Simulation summary

compound & case & method & isotropic ¹¹B hyperfine coupling a [MHz] & axial ¹¹B hyperfine coupling b (A∥ = a + 2b) [MHz] & quadrupole coupling eQVzz/h of ¹¹B [MHz] & net spin on the atom (in its Voronoi cell) [electrons] \\
\hline
h-BN & Al substituting for B adjacent to a B-on-N antisite (AlB–BN), at the measured lattice, charge -1, spin 1/2, about Cs symmetry, nucleus: B with 3 N at 1.53 to 1.59 Å and 1 B at 1.82 Å, 1.82 Å from the atom with the most spin & PBEsol on HSE06 geometries & -10.3 & 1.84 & 0.65 & 0.007 \\